First-principles data

## BaSbAsO<sub>6</sub> [P312], under 4 GPa
r2SCAN results
remark: without LO-TO splitting
highest zone-center phonon: 721 cm-1

## AgAu<sub>2</sub>Al [P6<sub>3</sub>/mmc]
LDA results
density of states within about 0.2 eV of the Fermi level: 0.325 states/eV per atom

## Ca<sub>3</sub>AlO [Pm-3m], +0.5% [110] uniaxial strain
HSE06 results
density of states within about 0.2 eV of the Fermi level: 0.508 states/eV per atom

## ZrTe<sub>2</sub> [R-3m]
vdW-DF3-opt2 results
density of states within about 0.2 eV of the Fermi level: 0.315 states/eV per atom
mean Fermi velocity: 5.155 10⁵ m/s

## ordered Y<sub>2</sub>Se<sub>2.5</sub>S<sub>0.5</sub> [P-1]
r2SCAN results
static dielectric constant: 17

## CsRbCaBrI<sub>3</sub> [Imm2]
PBEsol results
remark: without LO-TO splitting
highest zone-center phonon: 218 cm-1

## MgCdHgZnTe4 [Pm]
DSH results
computed band gap: 1.9 eV

## LiO<sub>8</sub> [Cm], under 3 GPa
r2SCAN results
change in volume: -7.267 %

## Na2CdThTe4 [P2/m]
MS0 results
remark: doubtful
hole mass (harmonic mean over directions): 0.663 m_e

## HfNbN<sub>2</sub> [Pmma]
HSE06 results
formation energy: -1.5 eV/atom

## rock-salt GaTe [Fm-3m]
SCAN results
density of states within about 0.2 eV of the Fermi level: 0.369 states/eV per atom
mean Fermi velocity: 12.36 10⁵ m/s

## RbMgSbI<sub>6</sub> [P312], under 6 GPa
PET-OMAD-S (machine-learned potential) results
lowest optical phonon at the zone centre (negative if imaginary): -38.10 cm⁻¹